Computed values

Calculations on Ba₆MgPbO₂ (No. 225) with HSE06 yield a heat of formation of -1.2 eV/atom.
With SevenNet-0 (machine-learned potential), we obtain for Pb₄SnS₃Se₂ (No. 8) a heat of formation of -0.5 eV/atom.
With r2SCAN, we obtain for CaRhN (No. 123) a heat of formation of -0.7 eV/atom.
With PBEsol, we obtain for TaNiGe (No. 62) a heat of formation of -0.5 eV/atom.
Calculations on LaInPo2 (Amm2) with vdW-DF yield a heat of formation of -0.9 eV/atom.
With PET-OMAD-S+D3(BJ) (machine-learned potential), we obtain for Al3As2Sb (Pmn21) a heat of formation of -0.2 eV/atom.
Calculations on Rh₂Si (No. 62) with r2SCAN yield a heat of formation of -0.7 eV/atom.
Calculations on In₄S₂Se₃Te (No. 6) with rVV10 yield a heat of formation of -0.5 eV/atom.